Formula, Symmetry, System, Functional, Remark, Result
monoclinic Ra2CdBi2, #15, "In_Cd, 1/6 substitution", r2SCAN+SOC, doubtful: it includes the strain energy of another functional's geometry, substitution energy E_sub 0.40 eV
Mg2SiO4, Fd-3m, "Ta substituting for Mg, 1 in 8", SCAN, -, net magnetic moment of the simulation cell (spin only) 1 μ_B; largest on-site spin moment 0.676 μ_B
cubic MgZrIrAl, #216, "Ta_Zr, 1/8 substitution", SOGGA11-X, -, calculated largest spacing between adjacent energy levels near the Fermi level 1.841 eV; calculated HOMO-LUMO energy gap ΔE_HL 0.000 eV
Ca3Mn6S2I16, C2/m, close pair, hybrid DFT (HSE06), -, calculated largest spacing between adjacent energy levels near the Fermi level 1.507 eV; calculated HOMO-LUMO energy gap ΔE_HL 1.113 eV; net magnetic moment of the simulation cell (spin only) 28 μ_B; largest on-site spin moment 4.548 μ_B